Calculated properties

cesium silver lutetium bromide (Cs2AgLuBr6) in Fm-3m / r²SCAN+rVV10 / principal EFG component Vzz at the Cs site 0.00 ×10²¹ V/m² / principal EFG component Vzz at the Ag site 0.00 ×10²¹ V/m² / principal EFG component Vzz at the Lu site 0.00 ×10²¹ V/m² / principal EFG component Vzz at the Br site 15.0 ×10²¹ V/m² / asymmetry parameter η of the Br EFG tensor 0.00 / magnitude of CQ(Br) 112 MHz